First-principles data

According to r2SCAN, a (112̄0) slab of Cd₂Mg₂S₃Te in P3m1, #156 (10.5 Å thick film) has a surface energy of 0.36 J/m². At the HSE06 level, the (10-10) surface of V3W3Ge2 in R32 (3.9 Å film) (remark: doubtful: it includes the strain energy of another functional's geometry) shows a surface energy of 2.66 J/m². According to HSE06, a (101) slab of Mg₂GeSe₄ in I4̄2m, #121 (10.5 Å thick film) has a surface energy of 0.30 J/m². According to r²SCAN+SOC, a (100) slab of Ga₂PdHf in Pnma, #62 (6.5 Å thick film) (remark: doubtful: it includes the strain energy of another functional's geometry) has a surface energy of 1.70 J/m². According to HSEsol, a (112̄0) slab of Sn₂Pb₃Se₂Te₃ in R3m, #160 (4.4 Å thick film) (remark: doubtful: it includes the strain energy of another functional's geometry) has a surface energy of 0.23 J/m². At the HSE06 level, a (100) slab of Au₂SrSiSe₄ in I222, #23 (9.8 Å thick film) shows a surface energy of 0.38 J/m². At the HSE06 level, a (110) slab of ZnLi₂GeO₄ in Pmn2₁, #31 (8.2 Å thick film) shows a surface energy of 0.72 J/m². According to HSE06, a (110) slab of RhMo₂Ti₂ in I4/mmm, #139 (8.8 Å thick film) (remark: doubtful: it includes the strain energy of another functional's geometry) has a surface energy of 2.66 J/m². At the optPBE-vdW level, a (112̄0) slab of AuV₄AsN₂ in P6̄m2, #187 (7.5 Å thick film) (remark: doubtful: it includes the strain energy of another functional's geometry) shows a surface energy of 1.77 J/m². According to r²SCAN+SOC, a (110) slab of MoW₅ in C2/m, #12 (9.0 Å thick film) (remark: doubtful: it includes the strain energy of another functional's geometry) has a surface energy of 4.00 J/m². At the LDA level, a (001) slab of AgY₂Se in Cmcm, #63 (8.3 Å thick film) (remark: doubtful: it includes the strain energy of another functional's geometry) shows a surface energy of 1.35 J/m². According to HSE06, a (100) slab of Al₂InAsSb₂ in Imm2, #44 (10.8 Å thick film) has a surface energy of 0.59 J/m². According to HSE06, the (001) surface of SrPb2F6 in Immm (12.4 Å film) has a surface energy of 0.26 J/m². According to BEEF-vdW, a (010) slab of Ga₃InCu in P2₁/m, #11 (7.8 Å thick film) (remark: doubtful: it includes the strain energy of another functional's geometry) has a surface energy of 0.55 J/m². At the PBEsol level, a (100) slab of CoRhP in P4/nmm, #129 (8.8 Å thick film) shows a surface energy of 2.33 J/m². According to LDA, a (101) slab of Ga₂Ca₃O₆ in I4/mmm, #139 (3.7 Å thick film) (remark: doubtful: it includes the strain energy of another functional's geometry) has a surface energy of 1.09 J/m².